crystal  space group  system  method  remark  result
CoNiCu3  -  (11-20) film, about 7 Å thick, with Pt for the outermost Co  GGA-PBEsol  -  avg. NN distance rNN 2.412 Å; distance between the outermost atomic planes 6.235 Å; substituent–host nearest-neighbor distance in the film 2.507 Å
Sc3BiS6  P21/m  -  GGA-PBEsol  -  heat of formation -1.57 eV per atom
ScRhPtZn  F-43m  -  PET-MAD-S 1.6 (machine-learned potential)  -  heat of formation -0.95 eV per atom
C15 TaCo2  Fd-3m  Ru substituting for Ta, 1 in 8  r²SCAN  -  substitution energy -0.13 eV
Pb₄SnSe₃TeS  Pm, no. 6  -  PET-OMAD-S (machine-learned potential)  -  bulk modulus B0 37 GPa
CaMgAgInSe₄  I4̄, no. 82  -  PET-MAD-S 1.6 (machine-learned potential)  -  polycrystalline shear wave velocity 1.497 km/s; Debye temperature from elastic constants 163.7 K
Al₆P₄AsSb  Pm, no. 6  neutral phosphorus vacancy (VP) (site 2 of 4), 48 atoms/cell  SCAN+rVV10  -  total spin moment ms of the cell 1 μB; highest spin magnetic moment among all atomic sites 0.071 μB
Sr₂CdAs₂  Cmc2₁, no. 36  tin on the arsenic site (SnAs) (6-fold site), on 1 of 12 sublattice sites  mTASK  -  total spin moment ms of the cell 1 μB; highest spin magnetic moment among all atomic sites 0.355 μB
AgC₄N₃  Ima2, no. 46  bromine on the silver site (BrAg), on 1 of 4 sublattice sites  r2SCAN+rVV10  -  cell parameter a 7.729 Å; unit-cell parameter c 6.546 Å; average bond length at the dopant site (3 nearest neighbors) 2.342 Å; lattice volume change on a per-atom basis 2.257 %
HfSi₂  -  (0001) slab, thickness: approx. 11 Å  vdW-DF-cx  -  average DOS within approximately ±0.2 eV of the Fermi level 0.392 states/eV per atom
Ca₃Cu₄Si₂  C2/m, no. 12  (010) face, 4.0-Å-thick slab  r²SCAN  -  avg. NN distance rNN 2.473 Å; vertical distance between the film's topmost and bottommost nuclei 2.589 Å; minimum distance between any two atoms 2.326 Å
MoCrPt₁₄  P4/mmm, no. 123  neutral chromium-on-platinum antisite defect (CrPt) (site 3 of 5), relative to the pure elements, supercell of 32 atoms  BEEF-vdW  doubtful: it includes the strain energy of another functional's geometry  ΔEf -0.61 eV
W₃MoS₄Te₄  Cm, no. 8  2D sheet, number of layers: 1  rVV10  -  calculated minimum direct band gap 1.250 eV
Ca₂AgGa₃Al₄  P4̄m2, no. 115  neutral interstitial calcium (Caᵢ), relative to the pure elements, supercell of 30 atoms  vdW-DF3-opt1  doubtful: it includes the strain energy of another functional's geometry  ΔEf 2.37 eV
NpS₂  P4/nmm, no. 129  (001) face, 22.4-Å-thick slab  PBEsol+SOC  -  average DOS within approximately ±0.2 eV of the Fermi level 1.765 states/eV per atom; highest spin magnetic moment among all atomic sites 3.161 μB; magnitude of the largest atomic orbital magnetic moment 2.673 μB
CoNiZnGe  F4̄3m, no. 216  neutral zinc vacancy (VZn), 32 atoms/cell  GGA-PBEsol  -  average DOS within approximately ±0.4 eV of the Fermi level 0.633 states/eV per atom; spin polarization around the Fermi energy -10.64 %; highest spin magnetic moment among all atomic sites 0.635 μB
Sc2TeSe  P-6m2  neutral Te vacancy, 36-atom cell, from the pure elements  MS0  doubtful: it includes the strain energy of another functional's geometry  ΔEf 3.56 eV
post-perovskite CaIrO₃  -  selenium on the oxygen site (SeO) (4-fold site), on 1 of 18 sublattice sites  rVV10  doubtful: it includes the strain energy of another functional's geometry  substitution energy 4.79 eV
ZrTiO₄  P4̄2₁m, no. 113  (100) face, 9.4-Å-thick slab  HSE12  -  valence band maximum below the vacuum level 8.90 eV
V3Al  Pm-3n  Sn substituting for Al, 1 in 8  rMS-RPBEl  doubtful: it includes the strain energy of another functional's geometry  substitution energy -0.09 eV
ZrTi₃W₂Si₄  Amm2, no. 38  -  r²SCAN  -  average distance between Zr and its 6 nearest neighbours 2.692 Å
Ga5Al2P5As2  Cm  neutral P vacancy (site 4 of 5), 28-atom cell, from the pure elements  LDA  doubtful: it includes the strain energy of another functional's geometry  ΔEf 3.74 eV
thortveitite-type Y₂Si₂O₇  -  strontium on the yttrium site (SrY), on 1 of 6 sublattice sites  r²SCAN  -  total spin moment ms of the cell 1 μB; highest spin magnetic moment among all atomic sites 0.232 μB
La₂Ag₃Cu₂  C2/m, no. 12  -  r²SCAN  -  average DOS within approximately ±0.4 eV of the Fermi level 0.593 states/eV per atom
LaH₂Cl  -  neutral chlorine vacancy (VCl) in a sheet, 72 atoms/cell  GGA-PBEsol  doubtful  electron affinity 3.82 eV
RbKAg₂Te₂  P3̄m1, no. 164  -  HSE  -  electron effective mass 0.13 m₀
Y₂CS  P6₃/mmc, no. 194  nitrogen on the carbon site (NC), on 1 of 8 sublattice sites  GGA-PBEsol  -  substitution energy -3.00 eV
Pd2S3  Pmmn  sheet, 1 layer  r²SCAN  doubtful: it includes the strain energy of another functional's geometry  heat of formation -0.34 eV per atom
La₂RuPt₃As₄  P4̄m2, no. 115  neutral lanthanum vacancy (VLa), 30 atoms/cell  rev-vdW-DF2  -  average DOS within approximately ±0.4 eV of the Fermi level 0.581 states/eV per atom
MnAl₆Si₂  P6̄2m, no. 189  (101̄0) face, 5.9-Å-thick slab  r²SCAN  -  electron work function 4.14 eV
Ca2MnI6  -  neutral Mn-on-Ca antisite in a sheet, 36-atom cell  r2SCAN+rVV10  -  electron affinity 3.57 eV
U2CrN3  Immm  -  r²SCAN  doubtful  average DOS within approximately ±0.4 eV of the Fermi level 0.774 states/eV per atom; spin polarization around the Fermi energy 44.87 %; highest spin magnetic moment among all atomic sites 1.750 μB